DFT results

1. monoclinic zirconia (P2₁/c), Oᵢ defect, charge state -2, C1 symmetry: DFT (r2SCAN) O–Zr separation averaged over 2 neighbours of the defect's oxygen atom (72-site supercell, single-k-point sampling) 2.121 angstrom, total spin moment m_spin 0 Bohr magnetons